Si(100)-(2×1) with two H per dimer, one on each dimer atom, reaction Si2H6 → SiH2(SiH3)* + H* (opening one of the surface's Si-Si bonds), 1.18 nm² cell; r2SCAN+rVV10; length of the new Si-Si bond in the product 2.35 Å; newly formed H-Si bond length in the product 1.49 Å
2×1-reconstructed Si(001), otherwise H-terminated, reaction SiH2Cl2(g) → SiH2Cl* + Cl* (dissociative adsorption; SiH2Cl goes to the Si atom and Cl to the Ge atom) at neighbouring atoms of two dimers in one row (bare Si and bare Ge), 2.36 nm² cell; r2SCAN+rVV10; bond distance of the new Si-Si bond in the product state 2.35 Å; new Cl-Ge bond length in the product 2.19 Å
step-and-terrace 4H-SiC(0001̄) surface, H-covered, with a step height of one bilayer, reaction SiH4(g) + H* → SiH3* + H2(g) (exchange with a surface group; the molecule's Si atom gives one of its own H atoms to the leaving group, and takes the surface's) at a surface Si atom at a step's edge, 2.62 nm² cell; r2SCAN+rVV10; bond distance of the new Si-Si bond in the product state 2.39 Å; new Si-H bond length in the product 1.49 Å